Simulation summary

amorphous HfO$_2$ surface at a coverage of 6.7 OH per nm², O atom (in C4H10O3P; bonded to P; accepting 2 H bonds from O) of reacted BuPO3H2 (split into C4H10O3P (on Hf) and H (on O)), coverage 0.42 × 10¹⁴ cm⁻² / r2SCAN ΔSCF on r2SCAN+rVV10 geometries (remark: its lab check passed, but had no case like this; one small patch, and a learned potential made the glass; other products may be lower) / core-level O 1s binding energy (from the vacuum level of the adsorbate-free surface, calibrated to one measured line): 535.45 eV / core-level O 1s binding-energy shift (relative to the substrate's own line): 1.10 eV / initial-state part of the O 1s shift (relative to the substrate's own line): 0.02 eV / final-state (screening) part of the O 1s shift (relative to the substrate's own line): 1.08 eV
silanol-terminated SiO$_2$ (α-cristobalite, (101) face) with 4.9 single ≡Si–OH sites per nm², surface O atom (bonded to Si, and to Si of the adsorbate; 0.3 Å below the adsorbate-free surface's top heavy atom) beside the adsorbed product of the step O-SiHMe(OEt)* + O3 → O-SiMe(OEt)(OOOH)* (earlier: SiHMe(OEt)2 binds at O-H and loses OEt as EtOH), coverage 0.61 × 10¹⁴ cm⁻² / r2SCAN ΔSCF on r2SCAN+rVV10 geometries (remark: its lab check passed, but had no case like this; the product may have lower forms) / core-level O 1s binding energy (from the vacuum level of the adsorbate-free surface, calibrated to one measured line): 538.08 eV / core-level O 1s binding-energy shift (relative to the substrate's own line): 0.10 eV / initial-state part of the O 1s shift (relative to the substrate's own line): 0.13 eV / final-state (screening) part of the O 1s shift (relative to the substrate's own line): -0.03 eV
hydroxylated alpha-phase Al$_2$O$_3$ (0001) with 15.3 × 10¹⁴ bridging OH groups per cm², surface O atom (bonded to H and 2 Al, and to La of the adsorbate; donating 2 H bonds to O; 0.1 Å above the adsorbate-free surface's top heavy atom) beside intact adsorbed LaCp3, coverage 0.73 × 10¹⁴ cm⁻² / PBEsol ΔSCF on r2SCAN+rVV10 geometries (remark: its lab check passed, but had no case like this) / core-level O 1s binding energy (from the vacuum level of the adsorbate-free surface, calibrated to one measured line): 535.49 eV / core-level O 1s binding-energy shift (relative to the substrate's own line): 1.15 eV